Simulation summary

formula & space group & method & largest local magnetic moment (spin contribution) [Bohr magnetons] \\
\hline
WTi2VO8 & Cmm2 & HSEsol & 1.500 \\